1. PdPtCu in I4mm, (103) surface: RPBE DFT-RPBE adsorption energy E_ads of O 1.32 eV, adsorption energy of OH calculated with the RPBE functional 0.60 eV, E_ads(O) − E_ads(OH) (RPBE) 0.72 eV
2. Ni3AgGe in P-3, (0001) slab: RPBE (remark: relaxed again to a volume 8% larger than its try's) DFT-RPBE adsorption energy E_ads of O 2.25 eV, adsorption energy of OOH calculated with the RPBE functional 4.06 eV, E_ads(O) − E_ads(OOH) (RPBE) -1.81 eV
3. Pd2Ag3Au4 in C2/m, (001) slab: RPBE DFT-RPBE adsorption energy E_ads of O 2.53 eV, adsorption energy of OOH calculated with the RPBE functional 4.48 eV, E_ads(O) − E_ads(OOH) (RPBE) -1.95 eV
4. AcNiGe2 in Cmcm, (110) surface: RPBE DFT-RPBE adsorption energy E_ads of O -1.41 eV
5. Ni17Ag6Ge3 in P-1, (001) slab: RPBE DFT-RPBE adsorption energy E_ads of O 2.39 eV, adsorption energy of OOH calculated with the RPBE functional 4.00 eV, E_ads(O) − E_ads(OOH) (RPBE) -1.61 eV